compound  space group  case  method  lowest static optical phonon frequency at Γ (SCPH, ML potential, 300 K) [cm^-1]
AcI3  P21/m  temperature: 300  PET-OMat, anharmonic (SCPH), static frequency at 300 K, on a structure that the potential relaxed and DFT didn't  8